| formula | symmetry | system | theory | remark | result |
|---|---|---|---|---|---|
| pristine Ag(111) | - | ordered monolayer of the carboxylic acid C13H23F3O2 (R-COOH → RCOO* + ½ H2, R = 12,12,12-trifluorododecyl) | rev-vdW-DF2 | this kind of calculation missed its lab check | molecular areal density of lowest energy per molecule (candidates 3.47, 3.97 and 4.63) 3.97 molecules/nm² |
| CuAu-ordered Ga0.5Al0.5As | P-4m2 | Re-for-Al substitution (Re_Al), an ordered alloy | DFT-r2SCAN | the spin is unsure | local magnetic moment on the Re atom in charge state -1, within its PAW sphere 0.48 Bohr magnetons |
| InGaZnO4 in the amorphous state | - | O atom (bonded to 3 Ga; 3.51 Å from the defect) at an O vacancy holding one H (charge -1; as H on metal; the missing O was bonded to 3 In; nearest metals In at 1.7 Å, In at 1.8 Å, In at 2.2 Å, Zn at 3.1 Å and In at 3.2 Å) | HSE06 on r2SCAN geometries | such values missed their lab check; a learned potential made the glass; it may ionize in a larger cell; metals trap two of the electrons, and in HSE06 such forms are almost never as stable as charge +1 | electric quadrupole coupling constant C_Q of the O-17 nucleus 6.18 MHz |
| Ta substituting for Cu at the (112)[1-10] symmetric tilt grain boundary in θ-CuAl2 | - | one solute atom per 0.83 nm² | DFT-PBEsol | not checked against measurements | solute binding energy at the most stable site relative to a substitutional site in bulk CuAl2, negative if bound -1.36 eV |
| monoclinic HfO2 | - | Si-Ti pair (Si_Hf–Ti_Hf), charge 0, atom: Si with 4 O at 1.65 to 1.72 Å, part of the defect | r2SCAN ΔSCF | such values missed their lab check; the frozen core may make Si's shifts 10 to 20% too large | Si 2p core-level binding energy shift relative to substitutional Si on the Hf site in charge state 0 -0.09 eV; initial-state contribution to the Si 2p core-level shift relative to substitutional Si on the Hf site in charge state 0 -0.10 eV; final-state contribution to the Si 2p core-level shift relative to Si on the Hf site in charge state 0 0.01 eV |
| Pca21 HfO2 with N replacing 1.56% of the anions and H replacing 1.56% of the anions | - | stress-free, Hf32O62NH cell | r2SCAN+rVV10 | - | ε_r^S (static, mean) 20.9; ε_aa(0) at fixed strain, a being the long axis 18.9; b-axis static k value at fixed strain 22.2; clamped static relative permittivity along the polar axis c 21.7 |
| In2O3 in the amorphous state | - | reaction In-O + NH3 → In-NH2 + H-O of one molecule with one In-O bond, at one 2.1 Å bond picked for a low transition state, with the attacked In bonded to 5 O, and the leaving O to 4 In at angles of 109°, 122° and 123° to the bond | PBE0-D3(BJ) on r2SCAN+rVV10 geometries | not checked against measurements; a learned potential made the glass; other bonds change too; the search is unsure in glasses with a metal; includes a lasting rearrangement of the glass | relative energy ΔE of the reactant complex (free gas + empty glass = 0) 0.43 eV |
| diamond-cubic Ge | - | Al-N pair (Al_Ge–N_Ge), at the measured lattice, charge -1, spin 1/2, about Cs symmetry, nucleus: Ge with 4 Ge at 2.45 Å, 6.22 Å from the atom with the most spin | DD-PBE0 on HSE06 geometries | this charge is never the stable one; the isotropic part lacks core polarization | ⁷³Ge isotropic HF parameter a -11.7 MHz; anisotropic ⁷³Ge hyperfine coupling constant b (A∥ = a + 2b) -0.87 MHz |